Simulation summary

| formula | symmetry | theory | result |
|---|---|---|---|
| Ag2CuRhCl6 | No. 1 | r2SCAN+rVV10 shifted to the HSE06 gap | refractive index in the long-wavelength limit 2.29; electronic contribution to the dielectric constant 5.25; n at 589 nm 2.57; long-wavelength refractive-index anisotropy 0.123; double refraction for 589 nm light 0.259; direct-transition absorption onset at α = 1 × 10⁴ cm⁻¹ 2.45 eV |
| Sr10(AsO4)6S | No. 147 | DFT-r2SCAN | mean atoms-in-molecules (AIM) charge on Sr 1.66 e; mean atoms-in-molecules (AIM) charge on As 2.78 e; mean atoms-in-molecules (AIM) charge on O -1.33 e; mean atoms-in-molecules (AIM) charge on S -1.52 e |
| ytterbium oxide chloride (YbOCl) | No. 166 | r2SCAN+rVV10 | ab-plane effective electron mass 41 m_0; me* along c 50 m_0 |
| ZrPd5Zn | No. 123 | DFT-r2SCAN | ΔHf -0.6 eV per atom |
| Ba2Mg(BO3)2 | No. 166 | DFT-r2SCAN | Vzz at the Ba nucleus 18.4 ×10²¹ V/m²; Ba quadrupolar asymmetry parameter ηQ 0.00; abs(CQ) for Ba 105 MHz; Ba NQR frequency ν_NQR (highest line) 52.4 MHz; Vzz at the Mg nucleus 0.24 ×10²¹ V/m²; Mg quadrupolar asymmetry parameter ηQ 0.00 |
| Sr2MgIr4Ge3 | No. 115 | DFT-r2SCAN | shear modulus G 54.3 GPa; elastic modulus (E) 143 GPa; Poisson ratio 0.32; volumetric mass density 10.4 g/cc; bulk modulus B 129 GPa; universal elastic anisotropy index 0.15 |
| Sr6YMn(BO3)6 | No. 2 | r2SCAN+U | mean atoms-in-molecules (AIM) charge on Sr 1.66 e; mean atoms-in-molecules (AIM) charge on Y 2.29 e; mean atoms-in-molecules (AIM) charge on Mn 1.88 e; mean atoms-in-molecules (AIM) charge on B 2.39 e; mean atoms-in-molecules (AIM) charge on O -1.58 e |
| Sc3Ir4Sn | R-3m | DFT-r2SCAN | ε2 at 3 eV excluding the intraband (Drude) term 9.7; ε2 at 5 eV excluding the intraband (Drude) term 15 |
| Ca2Pd6Bi | No. 12 | DFT-r2SCAN | density of states at the Fermi level 0.48 per eV per atom |
| Zr2Rh5Ge | No. 55 | DFT-r2SCAN | ε2 at 0.5 eV excluding the intraband (Drude) term 38; ε2 at 0.75 eV excluding the intraband (Drude) term 23; ε2 at 1 eV excluding the intraband (Drude) term 27; ε2 at 1.25 eV excluding the intraband (Drude) term 23; ε2 at 1.5 eV excluding the intraband (Drude) term 24; ε2 at 2 eV excluding the intraband (Drude) term 30 |
| KCaAsO4·8H2O | Amm2 | r2SCAN+rVV10 shifted to the HSE06 gap | direct-transition absorption onset at α = 1 × 10⁴ cm⁻¹ 7.17 eV; theoretical absorption edge offset above Eg 0.80 eV; direct-transition absorption onset at α = 10 × 10⁴ cm⁻¹ 7.46 eV; α_dir(589 nm) 0.00 per μm; photovoltaic efficiency limit of a 0.5 μm film from direct optical transitions 0.0 % |
| BaLaAu4 | I-4m2 | DFT-r2SCAN | abs(CQ) for La 21.0 MHz; La NQR frequency ν_NQR (highest line) 4.49 MHz |
| AgHgUBr6 | No. 163 | r2SCAN+rVV10 | size of the spin moment per uranium atom with spin-orbit interaction included 2.39 μB |
| BaSn6Bi2 | C2/m | r2SCAN+rVV10 | 6s orbital population per Bi atom (occupied states) 1.8; occupied Bi 6s band center relative to the Fermi level -10.87 eV; 6p orbital population per Bi atom (occupied states) 3.3; occupied Bi 6p band center relative to the Fermi level -2.49 eV |
| AgNiCl2F3 | C2/c | r2SCAN+U | volume per atom 17 Å³ per atom |
| TiTc | Pm-3m | DFT-r2SCAN | optical absorption per unit volume of a small spherical particle in water between 400 and 700 nm 9.0 μm²/μm³; optical absorption per unit volume of a small spherical particle in water between 700 and 1350 nm 6.5 μm²/μm³ |
| NpIBrF | No. 160 | DFT-HSE06 | theoretical minimum direct band gap 3.27 eV |
| K4NaCuO2Se | P4/mmm | r2SCAN+rVV10 | electron density-of-states effective mass 0.62 m_0; effective conduction band density of states (300 K) 1.2e+19 cm^-3; gap to the next-higher conduction band 1.47 eV; effective mass (holes) 5.7 m_0; density of states effective mass of holes 10 m_0; effective density of states in the valence band at 300 K 8.1e+20 cm^-3 |
| CsRu(SO4)2 | No. 12 | DFT-HSE06 | theoretical E_gap 2.4 eV |
| lanthanum gallium oxide (LaGaO3) | No. 127 | DFT-r2SCAN | ab-plane effective electron mass 0.65 m_0; me* along c 0.60 m_0 |
| PtSiS | No. 198 | DFT-r2SCAN | distance to the convex hull 36 meV atom⁻¹; cohesive energy 5.23 eV per atom; volumetric mass density 8.65 g/cc; spin-orbit-corrected formation energy per atom -0.781 eV per atom |
| ordered ScMg0.5Zn0.5 | No. 123 | DFT-r2SCAN | optical reflectivity R at 450 nm 53 %; optical reflectivity R at 550 nm 54 %; optical reflectivity R at 633 nm 58 %; optical reflectivity R at 650 nm 60 % |
| La3AgIn3Ge2 | No. 189 | DFT-r2SCAN | ε2 at 3 eV excluding the intraband (Drude) term 16; ε2 at 5 eV excluding the intraband (Drude) term 6.6 |
| ZrPdAgIn | No. 216 | DFT-r2SCAN | mean atoms-in-molecules (AIM) charge on Zr 1.61 e; mean atoms-in-molecules (AIM) charge on Pd -1.12 e; mean atoms-in-molecules (AIM) charge on Ag -0.66 e; mean atoms-in-molecules (AIM) charge on In 0.17 e |